Computed values

We ran r2SCAN meta-GGA on $\mathrm{Cu_{Ir}}$ in V$_6$IrNi (Pm$\bar{3}$) (1 in 4) and found that its electronic DOS in a window of about ±0.4 eV centered on the Fermi energy is 1.061 states/eV per atom.
We ran SCAN+rVV10 on a neutral W vacancy in Ti4WIn3 (P4/mmm) (32-atom cell) and found that its electronic DOS in a window of about ±0.4 eV centered on the Fermi energy is 0.776 states/eV per atom.
When Sm$_3$AlC (Pm$\bar{3}$m) is calculated with r2SCAN meta-GGA, the electronic DOS in a window of about ±0.4 eV centered on the Fermi energy is 1.966 states/eV per atom, the spin polarization near the Fermi level is 50.64 % and the highest spin magnetic moment among all atomic sites is 5.311 μ_B.
We ran DFT (PBEsol) on Mg4Ga2N (I41/amd) and found that its electronic DOS in a window of about ±0.4 eV centered on the Fermi energy is 0.161 states/eV per atom, its G$_{VRH}$ is 56.56 GPa, its VRH-averaged elastic modulus E is 133.6 GPa, its elastic stiffness constant C$_{11}$ is 143.2 GPa, its elastic stiffness constant C$_{12}$ is 36.71 GPa and its elastic stiffness constant C$_{13}$ is 38.16 GPa.
When P substituting for S (site 2 of 3) in TiMn2S6 (P-3m1) (1 in 24) is calculated with rVV10, the electronic DOS in a window of about ±0.4 eV centered on the Fermi energy is 0.374 states/eV per atom, the spin polarization near the Fermi level is -17.59 %, the net magnetic moment of the simulation cell (spin only) is 22.9 μ_B and the highest spin magnetic moment among all atomic sites is 2.849 μ_B.
We ran DFT-LDA on neutral $\mathrm{Fe_{Co}}$ in B2 CoFe (32-atom cell) and found that its electronic DOS in a window of about ±0.4 eV centered on the Fermi energy is 0.956 states/eV per atom, its spin polarization near the Fermi level is -64.99 %, its net magnetic moment of the simulation cell (spin only) is 71.85 μ_B and its highest spin magnetic moment among all atomic sites is 2.763 μ_B.
When BaRu$_2$AsP (I4mm) is calculated with r2SCAN meta-GGA, the electronic DOS in a window of about ±0.4 eV centered on the Fermi energy is 0.349 states/eV per atom.
When $\mathrm{Ba_{La}}$ in Ca$_3$LaPd$_4$ (P4/mmm) (1 in 4) is calculated with mTASK (remark: doubtful), the electronic DOS in a window of about ±0.4 eV centered on the Fermi energy is 0.255 states/eV per atom.
We ran HSE06+D3(BJ) on V2TaMoS8 (P-6m2) and found that its electronic DOS in a window of about ±0.4 eV centered on the Fermi energy is 0.113 states/eV per atom, its spin polarization near the Fermi level is -17.75 % and its highest spin magnetic moment among all atomic sites is 1.044 μ_B.
We ran DFT (PBEsol) on Mn$_4$Ga$_4$Al$_3$In (Imm2) and found that its electronic DOS in a window of about ±0.4 eV centered on the Fermi energy is 0.567 states/eV per atom, its spin polarization near the Fermi level is -3.57 %, its G$_{VRH}$ is 71.06 GPa, its VRH-averaged elastic modulus E is 174.8 GPa, its maximum zone-centre vibrational frequency of the computational cell is 392.1 1/cm and its highest spin magnetic moment among all atomic sites is 1.527 μ_B.
When Ag substituting for Cu in Ti6RhCu (Fmmm) (1 in 4) is calculated with HSE06 hybrid DFT, the electronic DOS in a window of about ±0.4 eV centered on the Fermi energy is 0.689 states/eV per atom.
We ran r2SCAN meta-GGA on V5W3Sn (Imm2) and found that its electronic DOS in a window of about ±0.4 eV centered on the Fermi energy is 0.941 states/eV per atom and its energy of mixing ΔE$_{mix}$ (reference states: V$_8$Sn and W$_8$Sn, both in space group I4/mmm) is -1.173 meV per atom.